DFT results

monoclinic HgIn₂PbI₂Cl₂ (Cm) was studied in LAK (remark: doubtful: it includes the strain energy of another functional's geometry), where its E_f equals -0.94 eV atom⁻¹. Within r2SCAN, Ti2Ir2SiGe (P-6m2) is found to have an E_f of -0.83 eV atom⁻¹. monoclinic Sr₂IrCdIn (Cm) was studied in r2SCAN, where its E_f equals -0.39 eV atom⁻¹. Within r2SCAN+D3(BJ), monoclinic NbWS₄ (Cm) is found to have an E_f of -1.12 eV atom⁻¹. tetragonal RhCu (I4₁/amd) was studied in PBEsol, where its E_f equals 0.09 eV atom⁻¹. Within r2SCAN, Sr2As (I4/mmm) is found to have an E_f of -1.06 eV atom⁻¹. Within PBEsol, Bi8S9O3 (P1) is found to have an E_f of -0.52 eV atom⁻¹. CaAuAs (P63mc) was studied in TM (remark: doubtful: it includes the strain energy of another functional's geometry), where its E_f equals -0.83 eV atom⁻¹.